## the gas-phase dissociation InMeI → InMe + I
PBE0-D3(BJ)//ωB97X-D3(BJ) results
remark: not checked against measurements
bond dissociation energy at 0 K: 1.79 eV

## the gas-phase dissociation YF → Y + F
B2GP-PLYP-D3(BJ)//ωB97X-D3(BJ) results
remark: not checked against measurements; an atom's spin-orbit lowering may be too small
bond dissociation energy at 0 K: 6.92 eV

## the gas-phase dissociation GaMe3(CO) → GaMe2(CO) + CH3
CCSD(T)//ωB97X-D3(BJ) results
remark: not checked against measurements
bond dissociation energy at 0 K: 3.10 eV

## gas-phase dissociation W(CO)4(NCMe) → W(CO)4 + MeCN, NCMe: acetonitrile
r²SCAN-D4//ωB97X-D3(BJ) results
remark: not checked against measurements
bond dissociation energy at 0 K: 1.71 eV

## gas-phase dissociation IrCp(CO)(PH3) → IrCp(PH3) + CO
PBE0-D3(BJ)//ωB97X-D3(BJ) results
remark: not checked against measurements
bond dissociation energy at 0 K: 3.21 eV

## the gas-phase dissociation GaCl(OiPr) → Ga(OiPr) + Cl
ωB97M-V//ωB97X-D3(BJ) results
remark: not checked against measurements
bond dissociation energy at 0 K: 2.10 eV

## gas-phase bond fission of OsF₃ yielding OsF₂ + F
r²SCAN-D4//ωB97X-D3(BJ) results
remark: not checked against measurements
bond dissociation energy at 0 K: 4.14 eV

## gas-phase dissociation MoMeCl4 → MoCl4 + CH3
r²SCAN-D4//ωB97X-D3(BJ) results
remark: not checked against measurements
bond dissociation energy at 0 K: 0.95 eV

## gas-phase dissociation ZrCl3(NEtMe) → ZrCl3 + NEtMe
B2GP-PLYP-D3(BJ)//ωB97X-D3(BJ) results
remark: not checked against measurements
bond dissociation energy at 0 K: 4.03 eV

## gas-phase dissociation i-C3F7OCH3 → CH3OC(CF3)2 + F, parent molecule: heptafluoroisopropyl methyl ether
r²SCAN-D4//ωB97X-D3(BJ) results
remark: not checked against measurements
bond dissociation energy at 0 K: 4.58 eV

## gas-phase bond fission of GeF₃Cl yielding GeF₃ + Cl
B2GP-PLYP-D3(BJ)//ωB97X-D3(BJ) results
remark: not checked against measurements
bond dissociation energy at 0 K: 3.97 eV

## loss of CO from IrH(CO) to give IrH in the gas phase
PBE0-D3(BJ)//ωB97X-D3(BJ) results
remark: not checked against measurements; includes a large, rough spin-orbit shift
bond dissociation energy at 0 K: 2.55 eV